First-principles data

Within r²SCAN+rVV10, CsKS2H2 (Pm) is found to have a per-atom electron population of the occupied S(3p) states of 5.0 and a barycentre of the filled part of the S 3p band referenced to the valence band edge E_v of -1.22 eV. Ga4Pt4Pd5 (I4/m) was studied in r²SCAN, where its per-atom electron population of the occupied Pd(4d) states equals 9.3, its centroid of the occupied Pd 4d PDOS (E_F = 0) equals -3.11 eV, its per-atom electron population of the occupied Pt(5d) states equals 9.0, its centroid of the occupied Pt 5d PDOS (E_F = 0) equals -3.28 eV, its per-atom electron population of the occupied Ga(4s) states equals 1.1 and its centroid of the occupied Ga 4s PDOS (E_F = 0) equals -7.48 eV. In4Br7 (R-3m) was studied in r²SCAN+rVV10, where its per-atom electron population of the occupied In(5s) states equals 1.6, its barycentre of the filled part of the In 5s band referenced to the valence band edge E_v equals -2.80 eV, its per-atom electron population of the occupied In(5p) states equals 1.0, its per-atom electron population of the occupied Br(4p) states equals 5.3 and its barycentre of the filled part of the Br 4p band referenced to the valence band edge E_v equals -1.95 eV. Within r²SCAN, SrCa2GaO (P4/mmm) is found to have a per-atom electron population of the occupied Ga(4s) states of 1.6, a centroid of the occupied Ga 4s PDOS (E_F = 0) of -5.52 eV, a per-atom electron population of the occupied Ga(4p) states of 3.5, a centroid of the occupied Ga 4p PDOS (E_F = 0) of -0.83 eV, a per-atom electron population of the occupied O(2p) states of 5.4 and a centroid of the occupied O 2p PDOS (E_F = 0) of -4.54 eV. GaPd3 (Cmcm) was studied in r²SCAN, where its per-atom electron population of the occupied Pd(4d) states equals 9.3, its centroid of the occupied Pd 4d PDOS (E_F = 0) equals -2.70 eV, its per-atom electron population of the occupied Ga(4s) states equals 1.1, its centroid of the occupied Ga 4s PDOS (E_F = 0) equals -7.19 eV, its per-atom electron population of the occupied Ga(4p) states equals 2.0 and its centroid of the occupied Ga 4p PDOS (E_F = 0) equals -4.01 eV. Within r²SCAN, SmCo3Ga2 (P6/mmm) is found to have a per-atom electron population of the occupied Sm(5d) states of 2.3, a centroid of the occupied Sm 5d PDOS (E_F = 0) of -2.75 eV, a per-atom electron population of the occupied Co(3d) states of 7.8, a centroid of the occupied Co 3d PDOS (E_F = 0) of -2.33 eV, a per-atom electron population of the occupied Ga(4s) states of 1.1 and a centroid of the occupied Ga 4s PDOS (E_F = 0) of -7.28 eV. In4Ag2La3 (C2/m) was studied in r²SCAN, where its per-atom electron population of the occupied In(5s) states equals 1.1, its centroid of the occupied In 5s PDOS (E_F = 0) equals -5.83 eV, its per-atom electron population of the occupied In(5p) states equals 2.2 and its centroid of the occupied In 5p PDOS (E_F = 0) equals -2.14 eV. AlZn4Cu3Y2 (P-4m2) was studied in r²SCAN, where its per-atom electron population of the occupied Y(4d) states equals 2.4, its centroid of the occupied Y 4d PDOS (E_F = 0) equals -2.14 eV, its per-atom electron population of the occupied Cu(3d) states equals 9.8, its centroid of the occupied Cu 3d PDOS (E_F = 0) equals -3.23 eV, its per-atom electron population of the occupied Zn(3d) states equals 9.9 and its centroid of the occupied Zn 3d PDOS (E_F = 0) equals -7.44 eV. Within r²SCAN, Sn5Fe2Hf4 (P2/m) is found to have a per-atom electron population of the occupied Hf(5d) states of 3.2, a centroid of the occupied Hf 5d PDOS (E_F = 0) of -2.57 eV, a per-atom electron population of the occupied Fe(3d) states of 6.9, a centroid of the occupied Fe 3d PDOS (E_F = 0) of -1.93 eV, a per-atom electron population of the occupied Sn(5s) states of 1.4 and a centroid of the occupied Sn 5s PDOS (E_F = 0) of -7.96 eV. Within r²SCAN+rVV10, C12H32Br2CuO10 (P-1) is found to have a per-atom electron population of the occupied Cu(3d) states of 9.3, a barycentre of the filled part of the Cu 3d band referenced to the valence band edge E_v of -2.30 eV, a per-atom electron population of the occupied H(1s) states of 0.6, a barycentre of the filled part of the H 1s band referenced to the valence band edge E_v of -5.83 eV, a per-atom electron population of the occupied C(2p) states of 2.7 and a barycentre of the filled part of the C 2p band referenced to the valence band edge E_v of -5.77 eV. Within r²SCAN, DyRh3B (Pm-3m) is found to have a per-atom electron population of the occupied Dy(5d) states of 2.0, a centroid of the occupied Dy 5d PDOS (E_F = 0) of -2.68 eV, a per-atom electron population of the occupied Rh(4d) states of 8.3, a centroid of the occupied Rh 4d PDOS (E_F = 0) of -2.57 eV, a per-atom electron population of the occupied B(2p) states of 2.4 and a centroid of the occupied B 2p PDOS (E_F = 0) of -4.37 eV. InIr2Mg4Ge (P-6m2) was studied in r²SCAN, where its per-atom electron population of the occupied Ge(4s) states equals 1.6, its centroid of the occupied Ge 4s PDOS (E_F = 0) equals -9.03 eV, its per-atom electron population of the occupied Ge(4p) states equals 3.4 and its centroid of the occupied Ge 4p PDOS (E_F = 0) equals -3.48 eV. Within r²SCAN, GaCaSrGe (Amm2) is found to have a per-atom electron population of the occupied Ga(4s) states of 1.4, a centroid of the occupied Ga 4s PDOS (E_F = 0) of -5.86 eV, a per-atom electron population of the occupied Ga(4p) states of 2.8, a centroid of the occupied Ga 4p PDOS (E_F = 0) of -1.70 eV, a per-atom electron population of the occupied Ge(4s) states of 1.5 and a centroid of the occupied Ge 4s PDOS (E_F = 0) of -7.99 eV. C18H10F4N2O5Zn (P-1) was studied in r²SCAN+rVV10, where its per-atom electron population of the occupied N(2p) states equals 3.7, its barycentre of the filled part of the N 2p band referenced to the valence band edge E_v equals -4.46 eV, its per-atom electron population of the occupied H(1s) states equals 0.6, its barycentre of the filled part of the H 1s band referenced to the valence band edge E_v equals -6.02 eV, its per-atom electron population of the occupied Zn(3d) states equals 10 and its barycentre of the filled part of the Zn 3d band referenced to the valence band edge E_v equals -4.22 eV. Within r²SCAN+rVV10, Bi2Sn3In2 (Pnnm) is found to have a per-atom electron population of the occupied In(5s) states of 1.4, a centroid of the occupied In 5s PDOS (E_F = 0) of -4.88 eV, a per-atom electron population of the occupied In(5p) states of 1.7, a per-atom electron population of the occupied Sn(5s) states of 1.6, a centroid of the occupied Sn 5s PDOS (E_F = 0) of -6.82 eV and a per-atom electron population of the occupied Sn(5p) states of 2.4. Within r²SCAN+rVV10, strontium selenogallate (SrGa2Se4) (Cccm) is found to have a per-atom electron population of the occupied Ga(4s) states of 1.0, a barycentre of the filled part of the Ga 4s band referenced to the valence band edge E_v of -6.64 eV, a per-atom electron population of the occupied Ga(4p) states of 1.7, a per-atom electron population of the occupied Se(4p) states of 4.7 and a barycentre of the filled part of the Se 4p band referenced to the valence band edge E_v of -1.86 eV. InMnSr2Te5 (Cmc2_1) was studied in r²SCAN+rVV10, where its per-atom electron population of the occupied Mn(3d) states equals 5.4, its centroid of the occupied Mn 3d PDOS (E_F = 0) equals -3.29 eV, its per-atom electron population of the occupied In(5s) states equals 1.1, its centroid of the occupied In 5s PDOS (E_F = 0) equals -6.27 eV, its per-atom electron population of the occupied In(5p) states equals 1.8 and its per-atom electron population of the occupied Te(5s) states equals 1.8. Within r²SCAN+rVV10, U2O3Br4 (C2/m) is found to have a per-atom electron population of the occupied Br(4p) states of 5.2 and a barycentre of the filled part of the Br 4p band referenced to the valence band edge E_v of -1.82 eV. Cr4Ta2Ge3C3 (C2/c) was studied in r²SCAN, where its per-atom electron population of the occupied Ta(5d) states equals 3.9, its centroid of the occupied Ta 5d PDOS (E_F = 0) equals -4.04 eV, its per-atom electron population of the occupied Cr(3d) states equals 5.1, its centroid of the occupied Cr 3d PDOS (E_F = 0) equals -2.75 eV, its per-atom electron population of the occupied Ge(4s) states equals 1.4 and its centroid of the occupied Ge 4s PDOS (E_F = 0) equals -9.34 eV. Ta2BiO6F (Imma) was studied in r²SCAN, where its per-atom electron population of the occupied O(2p) states equals 4.9, its barycentre of the filled part of the O 2p band referenced to the valence band edge E_v equals -2.52 eV, its per-atom electron population of the occupied F(2p) states equals 5.6 and its barycentre of the filled part of the F 2p band referenced to the valence band edge E_v equals -3.82 eV. C14H19N3O3 (P-1) was studied in r²SCAN+rVV10, where its per-atom electron population of the occupied N(2p) states equals 3.5 and its barycentre of the filled part of the N 2p band referenced to the valence band edge E_v equals -4.15 eV. vanadium pentoxide (V2O5) (P2_1/c) was studied in r²SCAN+rVV10, where its per-atom electron population of the occupied V(3d) states equals 2.9, its barycentre of the filled part of the V 3d band referenced to the valence band edge E_v equals -3.25 eV, its per-atom electron population of the occupied O(2p) states equals 4.7 and its barycentre of the filled part of the O 2p band referenced to the valence band edge E_v equals -2.29 eV. In3Rh2Ni (P-3m1) was studied in r²SCAN, where its per-atom electron population of the occupied In(5p) states equals 2.1 and its centroid of the occupied In 5p PDOS (E_F = 0) equals -4.16 eV. GaHf2N (R-3m) was studied in r²SCAN, where its per-atom electron population of the occupied N(2p) states equals 4.0 and its centroid of the occupied N 2p PDOS (E_F = 0) equals -6.07 eV.